First-principles data

Q: What does r²SCAN give for rock-salt MnN?
A: The energy to give off N2 is 1.20 eV per molecule and the mass that the first step gives off as N2 is 6.8 %.